Computed values

Compound & Symmetry & Case & Theory & Result \\
\hline
Sc$_{5}$InN$_{6}$ & C2/m, No. 12 & (100) slab, 4.8 Å film & GGA-PBEsol & WF 3.52 eV \\
MgI$_{2}$ & - & Cl$_{I}$ in a sheet, 1 in 24 & GGA-PBEsol & IP 6.61 eV \\